Formula	System	Functional	Remark	Elastic momentum-transfer cross section Q<sub>m</sub> at 100 eV [Å²]	Elastic momentum-transfer cross section Q<sub>m</sub> at 300 eV [Å²]	Elastic momentum-transfer cross section Q<sub>m</sub> at 1000 eV [Å²]	Elastic momentum-transfer cross section Q<sub>m</sub> at 3000 eV [Å²]
K + Pd system (two neutral atoms in free space)	lowest-lying state found, classical elastic scattering, repulsive part of the interaction, vs. relative kinetic energy	scalar-relativistic PBE0	not checked against measurements	3.89	2.42	1.33	0.656
Rb + Y system (two neutral atoms in free space)	lowest-lying state found, classical elastic scattering, repulsive part of the interaction, vs. relative kinetic energy	scalar-relativistic ωB97M-V	not checked against measurements	5.24	3.12	1.59	0.831
Co + Pd system (two neutral atoms in free space)	lowest-lying state found, classical elastic scattering, repulsive part of the interaction, vs. relative kinetic energy	scalar-relativistic ωB97M-V	not checked against measurements	3.92	2.47	1.39	0.757
Cs + Os system (two neutral atoms in free space)	lowest-lying state found, classical elastic scattering, repulsive part of the interaction, vs. relative kinetic energy	scalar-relativistic LDA	not checked against measurements	5.66	3.78	2.21	1.24